DFT results

formula  functional  remark  thermochemical threshold Eth(0 K) [eV]
the gas-phase dissociative ionization e⁻ + ZnCl(NiPr2) → ZnCl + NiPr2⁺ (rearranged) + 2 e⁻  ωB97M-V//ωB97X-D3(BJ)  not checked against measurements  8.12
polar dissociation of an isolated SnF2Br2 molecule to SnF2Br⁺ and Br⁻ by electron impact  r2SCAN-D4//ωB97X-D3(BJ)  not checked against measurements  9.03